Calculated properties

* SiH2SiH2 adsorbed on Si-terminated Mo3Si(110): r²SCAN+rVV10//rev-vdW-DF2 (remark: the same calculation in rev-vdW-DF2 missed its lab check) ΔE_form (ref. SiH₄(g) and H₂(g)) -2.02 eV
* reaction WCl5(g) → W(s) + 5/2 Cl2(g): ωB97M-V with measured sublimation enthalpies (remark: this method missed its lab check) reaction enthalpy at 298 K 4.57 eV
* Al1 N1 Ti2 [P6₃/mmc], V_N–H complex, H coordinated by 6 Ti: r²SCAN (remark: not checked against measurements) binding energy of interstitial hydrogen to the vacancy excluding ZPE (positive for attraction) 0.94 eV, interstitial H–vacancy binding energy including zero-point energy (positive = attractive) 0.98 eV
* bimolecular gas-phase exchange HfI₄ + Al(CH₃)₃ → Hf(CH₃)I₃ + Al(CH₃)₂I: r²SCAN-D4//ωB97X-D3(BJ) (remark: not checked against measurements) 298 K reaction enthalpy 11.6 kJ/mol
* reaction Mo(CH2CHCH2)Cp(CO)2* → Mo(CH2CHCH2)Cp(CO)* + CO* on Mo(110): rev-vdW-DF2 (remark: this method puts whole depositions too far uphill) reaction energy at infinite separation of the adsorbed species -0.02 eV
* low-density amorphous InGaZnO₄ (5.53 g/cm³), 11 non-hydroxyl O atoms (those within 4 Å of the defect) at interstitial H (charge +1; as a hydroxyl; nearest metals In at 2.6 Å, In at 2.7 Å, Zn at 2.8 Å, Zn at 3.0 Å and In at 3.1 Å): r²SCAN (remark: not checked against measurements; a learned potential made the glass; without the cell's charged background, about 0.2 eV higher per unit of positive charge) average initial-state O 1s BE shift vs. the same atoms in the defect-free cell -0.07 eV
* amorphous SiO₂ with a surface OH concentration of 4.1 × 10¹⁴ cm⁻², etch step (*O)3SiF + HF(g) + H2O(g) → (*O)2SiF2 + *OH + H2O(g) (HF breaking the Si-O back bond, with H2O as the proton's relay), four-coordinate silicon site, initial bond distances 1.59 Å to fluorine and 1.60, 1.62 and 1.63 Å to oxygen, 1.45 nm² cell: rev-vdW-DF2//r²SCAN+rVV10 (remark: not checked against measurements; one patch of a glass that a learned potential made; one site of one small amorphous model; the reference surface relaxed to a lower form; the surface is metastable, as it has a lower form) ΔE_co-ads of the two molecules prior to reaction (negative means binding) -1.29 eV, reaction energy from the separated reactants to the separated products -0.98 eV, ΔE_rxn (separated reactants → separated products, most favourable site found) -1.52 eV, energy of reaction from the isolated reactants to the adsorbed products, without desorption -1.56 eV
* pristine (100) surface of TiN, reaction [C2H3O2]* + Hf(NMe2)4 → NMe2* + [C2H3O2]Hf(NMe2)3* (Hf(NMe2)4 = tetrakis(dimethylamido)hafnium) at a full inhibitor layer of acetic acid (bound by AcOH → C2H3O2* + ½ H2; 5.6 per nm²), less one molecule per cell,, slab cell with a surface area of 1.78 nm²: r²SCAN+rVV10 (remark: not checked against measurements) transition-state energy relative to the separated reactants -0.30 eV, adsorbed-product state energy with respect to the isolated reactants -0.51 eV
* Na₂Si₂O₅ in the amorphous state, reaction Na-O + H2O → Na-OH + H-O of one molecule with one Na-O bond, at one 2.2 Å bond picked for a low transition state and for a low product, with the attacked Na bonded to 3 O, and the leaving O to 1 Si and 2 Na at angles of 87° and 145° to the bond: transition-state theory on r²SCAN+rVV10 (remark: not checked against measurements; a learned potential made the glass; other bonds change too; rough, as the saddle's unstable mode wasn't resolved; the product is barely a minimum; no tunnelling or back reaction) log10 prefactor (s⁻¹, incl. ZPE term, 25 °C) 12.5, log10 prefactor (s⁻¹, incl. ZPE term, 400 °C) 12.6, log10 prefactor (s⁻¹, incl. ZPE term, 900 °C) 12.7
* gas-phase dissociative ionization e⁻ + Al(nPr)Cl → AlCl⁺ + nPr + 2 e⁻: CCSD(T)//ωB97X-D3(BJ) (remark: not checked against measurements) thermodynamic energy threshold E_thr at 0 K 10.50 eV
* bare Ru(0001), reaction TiCl4 → TiCl3* + Cl* at a full inhibitor layer of (dimethylamino)trimethylsilane (bound by SiMe3(NMe2) → SiC5H14N* + ½ H2; 1.9 per nm²), less one molecule per cell,, 1.57 nm² cell: r²SCAN+rVV10 (remark: not checked against measurements) adsorbed-product state energy with respect to the isolated reactants -3.26 eV
* ScAl [Pm-3m], O trapped at a vacancy of Sc, O next to 2 Al and 3 Sc, including the vacancy's formation, O taken from H2O with release of H2, removed Sc referred to the pure element: r²SCAN (remark: not checked against measurements; a site further from the vacancy may bind it more) E_sol (no ZPE) -1.15 eV, zero-point-corrected energy of solution ΔE_sol -1.38 eV